First-principles data

GdInS2 [R-3m, #166] was studied in MACE-MPA-0 (machine-learned potential), where its lowest optical phonon at the zone centre (negative if imaginary) equals 31.40 cm⁻¹.

LaCsSe2 [R-3m, #166] was studied in PBEsol, where its formation energy equals -1.79 eV per atom.

ZrFeCoIn [F-43m, #216] was studied in PET-OMat-S (machine-learned potential), where its volume equals 15.4 Å³ per atom.

Ag3AsO3 [R3c] (-0.75% biaxial strain in the (0001) plane) was studied in PBEsol, where its volume equals 13.7 Å³ per atom.

PtPdSi2 [P4/mmm, #123] was studied in AM05 (remark: doubtful: it includes the strain energy of another functional's geometry), where its formation energy equals -0.37 eV per atom.

Within PBEsol, Fe3PtNi4 [Pmmm, #47] ([100] axis strained uniaxially by +0.5%) is found to have a longest distance from Ni to its first shell of neighbours of 2.577 Å and a mean transverse strain of -0.142 %.

C2H7N3O2 [P-1, #2] was studied in SevenNet-l3i5+D3(BJ) (machine-learned potential), where its formation energy equals -0.27 eV per atom.

ZrTa2Fe3 [P4/mmm, #123] (+1.2% biaxial strain parallel to (001)) was studied in MN15-L, where its magnetic moment equals 0.53 μB per atom.